Within DFT (r2SCAN), Tl5IF8 (space group I-4) is found to have a nearest neighbours (I–F) of 2.04 Å and a nearest neighbours (Tl–F) of 2.47 Å. Mg4Pt5Sb4 (space group R3m, no. 160) was studied in DFT (r2SCAN), where its mean Bader charge (Mg) equals 1.64 e, its mean Bader charge (Pt) equals -1.49 e and its mean Bader charge (Sb) equals 0.23 e. Within r2SCAN+rVV10, KOsCl6 (space group R-3) is found to have a Neel temperature of 107 K, a mean field temperature of 150 K, a Curie Weiss temperature of -164 K, a magnon bandwidth of 26 meV, a fastest magnon speed of 15 km/s and a slowest magnon speed of 10 km/s. Cu2GaBSe4 (space group I-4, no. 82) was studied in r2SCAN shifted to the HSE06 gap, where its computed onset above band gap equals 0.12 eV, its onset of direct absorption at 10 per μm equals 2.95 eV, its direct absorption at 589 nm equals 0.00 per μm and its efficiency of an ideal solar cell 0.5 μm thick by direct absorption equals 17.5 %. Within DFT (r2SCAN), NiAuGa (space group C2/m) is found to have a states at Fermi level with spin-orbit coupling of 0.33 per eV per atom. Within r2SCAN+rVV10, TlEuCl3 (space group Cmcm, no. 63) is found to have a nearest neighbours (Eu–Cl) of 2.82 Å and a nearest neighbours (Tl–Cl) of 3.14 Å. Within DFT (r2SCAN), Rh10GeAs4 (space group R-3m, no. 166) is found to have a reflectance (450 nm) of 40 %, a reflectance (550 nm) of 50 %, a reflectance (633 nm) of 48 % and a reflectance (650 nm) of 48 %. Within r2SCAN+U, Cu2NiF6 (space group C2/c) is found to have a hole mass (along c) of 1.7 m_e. Ba7In2SbN2 (space group Cmmm, no. 65) was studied in r2SCAN+rVV10, where its mean Bader charge (Ba) equals 1.18 e, its mean Bader charge (In) equals -1.30 e, its mean Bader charge (Sb) equals -1.92 e and its mean Bader charge (N) equals -1.86 e. Within r2SCAN+rVV10, BaIn2Te2Se2 (space group Cccm, no. 66) is found to have a quadrupole coupling size (In) of 96.6 MHz, a highest NQR line (In) of 16.0 MHz, a field gradient Vzz (Te) of -35.6 ×10²¹ V/m², a field gradient's asymmetry (Te) of 0.45, a field gradient Vzz (Se) of -22.1 ×10²¹ V/m² and a field gradient's asymmetry (Se) of 0.36. Within r2SCAN+rVV10, NaTl3Np2Te6 (space group C2/m, no. 12) is found to have an electrons per atom (filled shells, Tl 6s) of 1.9, a band centre from the valence band top (filled shells, Tl 6s) of -4.48 eV, an electrons per atom (filled shells, Tl 6p) of 1.1, an electrons per atom (filled shells, Np 6d) of 2.3, an electrons per atom (filled shells, Np 5f) of 4.0 and a band centre from the valence band top (filled shells, Np 5f) of -1.02 eV. RbAg3Br6 (space group P1, no. 1) was studied in r2SCAN+rVV10, where its mean Bader charge (Rb) equals 0.86 e, its mean Bader charge (Ag) equals 0.61 e and its mean Bader charge (Br) equals -0.45 e.